First-principles data

Cu (copper) (Fm-3m, No. 225), ordered substitutional alloy with Os occupying 1/16 of the Cu sites, neutral Cu15Os cell of symmetry Im-3m, in tension along [110], other stresses relaxed / DFT-r2SCAN (remark: run without spin, though a magnetic state lies lower at the highest stress) / volume strain εV in tension at ε = 10% 1.0 %
TiSi2 (titanium disilicide) (P6222, No. 180), C40 structure, in shear on (11-21) along [-12-1-3], other stresses relaxed / DFT-r2SCAN / volumetric strain at a shear strain of 21% 2.3 % / volumetric strain at a shear strain of 24.5% 3.4 % / volumetric strain at a shear strain of 26.2% 4.1 % / volumetric strain at a shear strain of 28% 6.0 %
RuO2 (ruthenium oxide) (P42/mnm, No. 136), rutile-type structure, in tension along [100], other stresses relaxed / DFT-r2SCAN (remark: run without spin, though a magnetic state lies lower at the highest stress; past the first instability in r2SCAN) / volume strain εV in tension at ε = 17.5% 1.5 % / volume strain εV in tension at ε = 20% 2.1 % / volume strain εV in tension at ε = 22.5% 2.7 % / volume strain εV in tension at ε = 25% 3.4 % / volume strain εV in tension at ε = 27.5% 4.4 % / volume strain εV in tension at ε = 30% 5.4 %
InAs (F-43m), in compression along [111], other stresses relaxed / DFT-r2SCAN (remark: past the first instability in r2SCAN) / relative volume change at 20% compressive strain -9.9 % / relative volume change at 22% compressive strain -10.9 % / relative volume change at 24% compressive strain -12.0 % / relative volume change at 26% compressive strain -12.7 %